SnVS2Se2 [Pm] / PBE+D3(BJ) / cell length a: 5.703 Å / b: 3.459 Å / c-axis lattice parameter: 6.487 Å / mass density: 5.086 g cm⁻³ / mean distance to the closest neighbouring atom: 2.446 Å / β (conventional cell): 91.91 degrees